{"compound": "bare bixbyite In2O3(111)", "system": "reaction InCl3(NH3)* + 3 H* (on O) → In vacancy holding 3 H + InCl3(NH3)(g) at a top In atom (originally bonded to 5 O), 1.78 nm² cell", "method": "r2SCAN+rVV10", "remark": "not checked against measurements; a state may be metastable; the last uptake includes an O atom's return to its site", "desorption energy of the etch product [eV]": 2.99}
{"compound": "Cu₂O(100) surface bearing 5.6 bridging OH groups per nm², representing the native oxide of copper", "system": "reaction HfCp(NMe2)3 → Hf(C5H5)(NMe2)2* + NMe2* (with further changes of bonds; HfCp(NMe2)3 = (cyclopentadienyl)tris(dimethylamido)hafnium), 1.43 nm² surface unit cell, gas-phase pressure of 10 Pa", "method": "transition-state theory on r2SCAN+rVV10", "remark": "this method missed its lab check on sticking probabilities; a lower path may exist; with estimated vibrations", "log10 of the prefactor of the reaction from the adsorbed state in s⁻¹ (250 °C)": 11.6, "log10 of the rate constant of the reaction from the adsorbed state in s⁻¹ (250 °C)": 5.7}
{"compound": "an N dangling bond (backed by three Ga) near the interface of Si3N4 on the polar faces of GaN", "system": "0.9 Å into the GaN from interface 2, the N face, (000-1), of GaN against Si3N4, total charge 0, reaction: N• + H2 → N-H + H", "method": "LC-ωPBE", "remark": "one path at one site in one model; the released atom ends up bonded, not free; an end point may not be fully relaxed; not checked against measurements", "energy of the initial state relative to the neutral dangling bond alone and H2 in the gas [eV]": 0.13, "reaction energy from separated reactants to separated products [eV]": -0.46}
{"compound": "isolated neutral Fe–Ba diatomic system", "system": "lowest-lying state found, unrestricted orbitals", "method": "scalar-relativistic r2SCAN", "remark": "spin-contaminated, so the true ground state's may differ", "net number of unpaired spins (0.4 Å apart)": 0.00, "net number of unpaired spins (0.5 Å apart)": 0.00, "net number of unpaired spins (2.2 Å apart)": 2}